Task: estimate the ωB97M-V//ωB97X-D3(BJ) result for the gas-phase dissociation CH2C≡CH⁻ → CH2C⁻ + CH (parent molecule: propargyl radical) (remark: not checked against measurements).
Answer: E_diss at 0 K 7.13 eV

Q: What does transition-state theory on ωB97M-V//r²SCAN+rVV10 give for butanethiol adsorbed on a-Si2N2O with mixed termination (1.7 NH2 + 3.4 OH + 3.4 NH per nm²) (1.18 nm² surface unit cell, gas-phase pressure of 10 Pa) (remark: not checked against measurements; one patch of a glass that a learned potential made; the slab has a lower form)?
A: The log₁₀ of the equilibrium fractional surface coverage of the undissociated molecule at 250 °C, reactions excluded is -6.7.